r²SCAN run on Ti3Mo2Ir (Cmmm) finished: hyperbolic bandwidth = 0.00 eV, mean imaginary part of the interband dielectric function from 800 to 2500 nm = 36
r²SCAN run on Zr6ZnAs2 (P-62m) finished: V/N = 20 Å^3/atom
r²SCAN run on Y4As2PS (P2/m) finished: stiffness matrix element C11 = 166 GPa, stiffness matrix element C12 = 42.8 GPa, stiffness matrix element C13 = 55.5 GPa, stiffness matrix element C22 = 165 GPa, stiffness matrix element C23 = 55.7 GPa, stiffness matrix element C33 = 151 GPa
r²SCAN run on Y2Pd5Sn2 (P4/mmm) finished: Fermi-level density of states g(EF) in the presence of SOC = 0.38 per eV per atom
r²SCAN run on Ta5NbW4 (P4/mmm) finished: mean Bader charge on tantalum atoms = 0.55 e, mean Bader charge on niobium atoms = 0.12 e, mean Bader charge on tungsten atoms = -0.72 e
r²SCAN run on Ti3Co2Pd (P4/mmm) finished: calculated energy gap = 0.0 eV
r²SCAN run on SbPCl4F6 (P4/n) finished: r2SCAN band gap without spin-orbit coupling = 5.27 eV
r²SCAN run on CaFe3N3 (P21/m) finished: largest local spin moment inside an integration sphere = 2.86 μB